Calculated properties

rhombohedral scandium calcium tin oxide Sc2CaSnO6 (#146) was studied in SevenNet-0 (machine-learned potential), where its formation energy equals -2.91 eV per atom.
Within DFT-HSE06, In2Ga2AlAs5 (I-4m2) (-0.8% biaxial strain in the (001) plane) is found to have a theoretical smallest direct gap of 1.097 eV, an energy relative to the unstrained cell of 1.052 meV/atom and a mean in-plane stress, positive in tension of -0.851 GPa.